Calculated properties

We ran HSE03 on FeCu$_2$Sn$_4$ (I4/mmm) and found that its computed energy gap is 0.00 eV. We ran mTASK on KAlSe$_2$ (I4/mcm) and found that its m$_e$* is 0.44 m_0. We ran BEEF-vdW on Hf$_3$S$_5$Se (R3) and found that its V/N is 24.8 A^3/atom. We ran vdW-DF-cx+U on CuCrO$_2$ (Cmcm) (+3% strain applied along the [100] axis) and found that its computed energy gap is 2.40 eV. As measured, unstrained CuCrO2 (R-3m) has a band gap of 3.2 eV.